DFT results

- WMoO6 (space group P4/n): PBEsol volume per atom 13 A^3/atom
- tantalum monosulfide (space group P$\bar{6}$m2, hexagonal): MS2 volume per atom 15 A^3/atom